Computed values

formula	theory	remark	result
K<sub>x</sub>Na<sub>1−x</sub>TaO<sub>3</sub> (x = 0.5)/LaAl<sub>x</sub>Sc<sub>1−x</sub>O<sub>3</sub> (x = 0.75), (001) orientation, at the in-plane lattice constant of SrTiO<sub>3</sub>	a dielectric-dependent hybrid+SOC	this method failed a lab check: barrier for electrons	conduction band offset E<sub>c</sub>(LaAl<sub>0.75</sub>Sc<sub>0.25</sub>O<sub>3</sub>) − E<sub>c</sub>(K<sub>0.5</sub>Na<sub>0.5</sub>TaO<sub>3</sub>) 2.300 eV
Pnma Sr3SiO(100) on Fd-3m ZnAl2S4(110)	r²SCAN+rVV10 with HSE06 band edges	-	valence band offset E<sub>v</sub>(Sr<sub>3</sub>SiO) − E<sub>v</sub>(ZnAl<sub>2</sub>S<sub>4</sub>) 3.35 eV; conduction band offset E<sub>c</sub>(Sr<sub>3</sub>SiO) − E<sub>c</sub>(ZnAl<sub>2</sub>S<sub>4</sub>) 0.62 eV
Al<sub>0.5625</sub>Ga<sub>0.4375</sub>As<sub>0.0625</sub>Sb<sub>0.9375</sub>/InAs<sub>1−x</sub>P<sub>x</sub> (x = 0.375), (110) orientation, at the in-plane lattice constant of In<sub>0.125</sub>Ga<sub>0.875</sub>Sb	HSE06+SOC	-	conduction band offset E<sub>c</sub>(InAs<sub>0.625</sub>P<sub>0.375</sub>) − E<sub>c</sub>(Al<sub>0.5625</sub>Ga<sub>0.4375</sub>As<sub>0.0625</sub>Sb<sub>0.9375</sub>) -1.240 eV; valence band offset E<sub>v</sub>(Al<sub>0.5625</sub>Ga<sub>0.4375</sub>As<sub>0.0625</sub>Sb<sub>0.9375</sub>) − E<sub>v</sub>(InAs<sub>0.625</sub>P<sub>0.375</sub>) 0.424 eV; theoretical bandgap of Al<sub>0.5625</sub>Ga<sub>0.4375</sub>As<sub>0.0625</sub>Sb<sub>0.9375</sub> 1.144 eV; theoretical bandgap of InAs<sub>0.625</sub>P<sub>0.375</sub> 0.328 eV
a-Nb<sub>0.6</sub>Hf<sub>0.4</sub>O<sub>2.3</sub> deposited on GaN	dielectric-dependent PBE0	a learned potential made the glass	theoretical dielectric film band gap (E<sub>g</sub>) 5.210 eV